Simulation summary

With RPBE//rev-vdW-DF2, we obtain for CrB-type ZrAl [Cmcm] an enthalpy of formation at 298 K (harmonic approximation) of -0.468 eV/atom. With r²SCAN, we obtain for the O atom (of those within 4 Å) whose 1s level changes most at an O vacancy holding one H (charge -1; with two electrons trapped on metals) in amorphous InGaZnO4 of low density (5.24 g/cm³) (remark: such values missed their lab check; a learned potential made the glass; some sites may ionize in a larger cell; some sites include a lasting rearrangement of the glass; most sites are probably less stable than at charge +1) an absolute value of C_Q(¹⁷O), averaged over 24 sites of 3.77 MHz, a ¹⁷O C_Q magnitude (min of 24 sites) of 1.51 MHz, a max abs(C_Q) of ¹⁷O over 24 sites of 5.47 MHz, a site-to-site variation in the absolute ¹⁷O quadrupole coupling constant C_Q (1σ, 24 sites) of 1.19 MHz, a mean magnitude of the ¹⁷O quadrupolar coupling constant C_Q over the 3 sites coordinated by 2 Ga and 1 Zn of 4.53 MHz and a mean magnitude of the ¹⁷O quadrupolar coupling constant C_Q over the 3 sites coordinated by 2 In and 1 Ga of 4.77 MHz. Calculations on a bilayer of WSSe (Se-W-S from the bottom) on MoSe2 in AbA AbA stacking (sites lettered from the bottom, anions in capitals, strained to a common lattice) with HSE06-D3(BJ) on r2SCAN+rVV10 geometries (remark: not checked against measurements; sensitive to the layer spacing, which this method didn't relax) yield a ΔE<sub>tot</sub> w.r.t. AbA BcB stacking of 128.81 meV per unit cell. With PBEsol, we obtain for BaTiO<sub>3</sub> (perovskite) ((001) film, -3% epitaxial strain, P4mm phase, pseudocubic a ≤ b, monodomain, at constant strain and T = 0 K) (remark: the same calculation in r2SCAN+rVV10 missed its lab check; the cell is polar, so this may be a frozen ferroelectric's response) an out-of-plane dielectric constant between fields of ±1 MV/cm of 20.7, a through-thickness polarization induced by a 1 MV/cm field (polarity with the weaker response) of 1.74 μC/cm2 and an out-of-plane energy storage density at 1 MV/cm (stiffer polarity) of 0.87 J/cm³.